At the r²SCAN level, an O atom (bonded to 2 In and 2 Ga; to 3 In and 1 Ga without the defect; 2.98 Å from the defect) at an O vacancy with one H 2.9 Å away (charge -1; as H on metal; the missing O was bonded to 2 In and 2 Ga; the metals nearest to the vacant site are Zn at 0.9 Å, In at 2.2 Å, In at 2.4 Å, Ga at 2.6 Å and Zn at 3.4 Å) in non-crystalline In–Ga–Zn oxide with [In]:[Ga]:[Zn] = 2:3:1 (remark: not checked against measurements; a learned potential made the glass; metals trap two of the electrons, and in HSE06 such forms are almost never as stable as charge +1; without the cell's charged background, about 0.2 eV higher per unit of positive charge; with the core hole its sign may differ) shows an initial-state O 1s binding-energy shift (relative to its element's mean in the defect-free film) of 0.05 eV and an initial-state O 1s binding-energy shift (relative to the same atom without the defect) of -0.22 eV.
At the r²SCAN level, an O atom (bonded to 2 Ga and 2 Zn; to 1 Ga and 2 Zn without the defect; 2.94 Å from the defect) at interstitial H (charge -1; as a hydroxyl; nearest metals Ga at 2.4 Å, Ga at 2.5 Å, Zn at 2.8 Å, Ga at 2.8 Å and Zn at 3.3 Å) in non-crystalline Ga-Zn oxide of metal composition Ga:Zn = 1:2 (remark: not checked against measurements; a learned potential made the glass; it may ionize in a larger cell; metals trap two of the electrons, and in HSE06 such forms are almost never as stable as charge +1; includes a lasting rearrangement of the glass; without the cell's charged background, about 0.2 eV higher per unit of positive charge; with the core hole its sign may differ) shows an initial-state O 1s binding-energy shift (relative to its element's mean in the defect-free film) of 0.11 eV and an initial-state O 1s binding-energy shift (relative to the same atom without the defect) of 0.63 eV.
At the r²SCAN level, an O atom (neighbours Ga at 1.87 Å (which has 4 O), Zn at 1.97 Å (4 O), Ga at 2.05 Å (4 O), Zn at 2.12 Å (4 O); 2.38 Å from the defect) at an O vacancy with one H 2.3 Å away (charge -1; as H on metal; the missing O was bonded to 2 In and 2 Zn; the metals nearest to the vacant site are Zn at 1.6 Å, In at 1.8 Å, Zn at 1.9 Å, In at 2.3 Å and Ga at 3.4 Å) in amorphous InGaZnO4 (cooled at 270 K/ps) (remark: not checked against measurements; a learned potential made the glass; it may ionize in a larger cell; metals trap two of the electrons, and in HSE06 such forms are almost never as stable as charge +1; without the cell's charged background, about 0.2 eV higher per unit of positive charge; with the core hole its sign may differ) shows an initial-state O 1s binding-energy shift (relative to its element's mean in the defect-free film) of 0.23 eV and an initial-state O 1s binding-energy shift (relative to the same atom without the defect) of -0.60 eV.
According to r²SCAN, an O atom (bonded to 3 In; 3.80 Å from the defect) at interstitial H (charge +1; as a hydroxyl; nearest metals Ga at 2.4 Å, In at 2.6 Å, In at 2.7 Å, In at 2.9 Å and Ga at 3.1 Å) in non-crystalline In-Ga oxide of metal composition In:Ga = 1:2 (remark: not checked against measurements; a learned potential made the glass; without the cell's charged background, about 0.2 eV higher per unit of positive charge; with the core hole its sign may differ) has an initial-state O 1s binding-energy shift (relative to its element's mean in the defect-free film) of -0.03 eV and an initial-state O 1s binding-energy shift (relative to the same atom without the defect) of 0.01 eV.
At the r²SCAN level, an O atom (bonded to 1 In and 2 Ga; 2.76 Å from the defect) at an O vacancy (charge 0; the missing O was bonded to 1 In and 2 Ga; nearest metals Ga at 1.5 Å, In at 1.9 Å, Ga at 2.2 Å, Ga at 3.4 Å and Ga at 3.5 Å) in non-crystalline In–Ga–Zn oxide with [In]:[Ga]:[Zn] = 3:2:1 (remark: not checked against measurements; a learned potential made the glass; with the core hole its sign may differ) shows an initial-state O 1s binding-energy shift (relative to its element's mean in the defect-free film) of 0.18 eV and an initial-state O 1s binding-energy shift (relative to the same atom without the defect) of 0.19 eV.
At the r²SCAN level, an O atom (bonded to 2 Ga and 1 Zn; 2.74 Å from the defect) at an O vacancy (charge 0; the missing O was bonded to 2 Ga and 1 Zn; nearest metals Ga at 1.5 Å, Ga at 1.6 Å, Zn at 1.6 Å, Zn at 3.7 Å and Ga at 3.8 Å) in non-crystalline Ga-Zn oxide of metal composition Ga:Zn = 2:1 (remark: not checked against measurements; a learned potential made the glass; with the core hole its sign may differ) shows an initial-state O 1s binding-energy shift (relative to its element's mean in the defect-free film) of 0.09 eV and an initial-state O 1s binding-energy shift (relative to the same atom without the defect) of 0.09 eV.
At the r²SCAN level, an O atom (bonded to 3 In; 2.98 Å from the defect) at an O vacancy holding two H (charge +2; as one H on metal and a hydroxyl; the missing O was bonded to 2 In and 2 Zn; nearest metals Zn at 1.9 Å, In at 2.4 Å, Zn at 2.7 Å, In at 2.7 Å and Zn at 3.1 Å) in amorphous In-Zn oxide (In:Zn = 1:2) (remark: not checked against measurements; a learned potential made the glass; without the cell's charged background, about 0.2 eV higher per unit of positive charge; with the core hole its sign may differ) shows an initial-state O 1s binding-energy shift (relative to its element's mean in the defect-free film) of -0.38 eV and an initial-state O 1s binding-energy shift (relative to the same atom without the defect) of 0.10 eV.
At the r²SCAN level, an O atom (bonded to 3 In and 1 Zn; 3.59 Å from the defect) at an O vacancy with one H 2.9 Å away (charge -1; as H on metal; the missing O was bonded to 2 In, 1 Ga and 1 Zn; the metals nearest to the vacant site are In at 1.4 Å, Ga at 1.7 Å, In at 2.5 Å, Zn at 2.5 Å and In at 3.6 Å) in non-crystalline In–Ga–Zn oxide with [In]:[Ga]:[Zn] = 3:1:1 (remark: not checked against measurements; a learned potential made the glass; metals trap two of the electrons, and in HSE06 such forms are almost never as stable as charge +1; without the cell's charged background, about 0.2 eV higher per unit of positive charge; with the core hole its sign may differ) shows an initial-state O 1s binding-energy shift (relative to its element's mean in the defect-free film) of -0.50 eV and an initial-state O 1s binding-energy shift (relative to the same atom without the defect) of -0.15 eV.
According to r²SCAN, an O atom (bonded to 2 Ga and 1 Zn; 3.00 Å from the defect) at an O vacancy (charge 0; the missing O was bonded to 3 Ga; nearest metals Ga at 2.2 Å, Ga at 2.3 Å, Ga at 2.3 Å, Zn at 2.8 Å and Ga at 3.1 Å) in non-crystalline In–Ga–Zn oxide with [In]:[Ga]:[Zn] = 1:4:1 (remark: not checked against measurements; a learned potential made the glass; includes a lasting rearrangement of the glass; with the core hole its sign may differ) has an initial-state O 1s binding-energy shift (relative to its element's mean in the defect-free film) of 0.25 eV and an initial-state O 1s binding-energy shift (relative to the same atom without the defect) of 0.04 eV.
According to r²SCAN, an O atom (bonded to 3 In and 1 Ga; 3.96 Å from the defect) at interstitial H (charge -1; as H on metal; nearest metals Ga at 1.6 Å, In at 2.3 Å, In at 3.0 Å, Ga at 3.4 Å and In at 3.5 Å) in non-crystalline In-Ga oxide of metal composition In:Ga = 3:1 (remark: not checked against measurements; a learned potential made the glass; usually not the lowest form at this charge; includes a lasting rearrangement of the glass; without the cell's charged background, about 0.2 eV higher per unit of positive charge; with the core hole its sign may differ) has an initial-state O 1s binding-energy shift (relative to its element's mean in the defect-free film) of 0.21 eV and an initial-state O 1s binding-energy shift (relative to the same atom without the defect) of -0.20 eV.
At the r²SCAN level, an O atom (bonded to 1 In and 3 Zn; 3.02 Å from the defect) at an O vacancy holding two H (charge 0; as two H on metals; the missing O was bonded to 1 In and 2 Zn; nearest metals Zn at 2.0 Å, In at 2.1 Å, Zn at 2.3 Å, In at 3.4 Å and In at 3.4 Å) in amorphous In-Zn oxide (In:Zn = 2:1) (remark: not checked against measurements; a learned potential made the glass; with the core hole its sign may differ) shows an initial-state O 1s binding-energy shift (relative to its element's mean in the defect-free film) of -0.45 eV and an initial-state O 1s binding-energy shift (relative to the same atom without the defect) of -0.15 eV.
At the r²SCAN level, an O atom (bonded to 2 Ga; to 3 Ga without the defect; 3.83 Å from the defect) at an O vacancy (charge +2; the missing O was bonded to 3 Ga; nearest metals Ga at 1.8 Å, Ga at 2.4 Å, Ga at 2.6 Å, Ga at 2.9 Å and Ga at 3.3 Å) in amorphous Ga-Zn oxide (Ga:Zn = 5:1) (remark: not checked against measurements; a learned potential made the glass; includes a lasting rearrangement of the glass; without the cell's charged background, about 0.2 eV higher per unit of positive charge; with the core hole its sign may differ) shows an initial-state O 1s binding-energy shift (relative to its element's mean in the defect-free film) of -0.23 eV and an initial-state O 1s binding-energy shift (relative to the same atom without the defect) of -0.22 eV.
According to r²SCAN, an O atom (bonded to 2 In and 1 Ga; 3.23 Å from the defect) at interstitial H (charge +1; as a hydroxyl; nearest metals In at 2.5 Å, In at 2.5 Å, In at 2.8 Å, In at 3.0 Å and In at 3.1 Å) in amorphous In-Ga oxide (In:Ga = 2:1) (remark: not checked against measurements; a learned potential made the glass; without the cell's charged background, about 0.2 eV higher per unit of positive charge; with the core hole its sign may differ) has an initial-state O 1s binding-energy shift (relative to its element's mean in the defect-free film) of 0.39 eV and an initial-state O 1s binding-energy shift (relative to the same atom without the defect) of 0.04 eV.
At the r²SCAN level, an O atom (neighbours Ga at 1.86 Å (which has 4 O), Ga at 1.87 Å (4 O), Ga at 1.90 Å (4 O)) in glassy Ga2O3 (quenched sample no. 7, free of defects) (remark: not checked against measurements; a learned potential made the glass) shows an initial-state O 1s binding-energy shift (relative to its element's mean in the defect-free film) of 0.88 eV.
At the r²SCAN level, an O atom (bonded to 2 Ga and 1 Zn; 2.84 Å from the defect) at interstitial H (charge +1; as a hydroxyl; nearest metals Zn at 2.3 Å, Ga at 2.3 Å, Zn at 2.8 Å, Ga at 2.9 Å and Ga at 3.0 Å) in amorphous In-Ga-Zn oxide (In:Ga:Zn = 1:3:2) (remark: not checked against measurements; a learned potential made the glass; includes a lasting rearrangement of the glass; without the cell's charged background, about 0.2 eV higher per unit of positive charge; with the core hole its sign may differ) shows an initial-state O 1s binding-energy shift (relative to its element's mean in the defect-free film) of 0.89 eV and an initial-state O 1s binding-energy shift (relative to the same atom without the defect) of 0.04 eV.
According to r²SCAN, an O atom (bonded to 3 In; 2.52 Å from the defect) at interstitial H (charge -1; as H on metal; nearest metals In at 1.7 Å, In at 1.8 Å, In at 2.7 Å, Zn at 3.4 Å and Zn at 3.6 Å) in non-crystalline In-Zn oxide of metal composition In:Zn = 5:1 (remark: not checked against measurements; a learned potential made the glass; usually not the lowest form at this charge; without the cell's charged background, about 0.2 eV higher per unit of positive charge; with the core hole its sign may differ) has an initial-state O 1s binding-energy shift (relative to its element's mean in the defect-free film) of -0.09 eV and an initial-state O 1s binding-energy shift (relative to the same atom without the defect) of 0.04 eV.